Computed values

| crystal | space group | system | functional | atomic volume [Å³ per atom] |
|---|---|---|---|---|
| Ir2Nb | P6/mmm | - | TPSS | 15.6 |
| LaS2Tl | R-3m | P2/m order with 50% unlike pairs | MACE-MPA-0 (machine-learned potential) | 29.9 |